First-principles data

Crystal & System & Functional & Shortest nonbonded distance from adsorbate O to surface In [Å] & Largest change in O-O bond length on adsorption [Å] \\
\hline
O$_{2}$* on bixbyite In$_{2}$O$_{3}$(111) fluorinated with 3.4 bridging F per nm² & coverage 0.56 per nm², intact & r2SCAN+rVV10 & 2.87 & 0.002 \\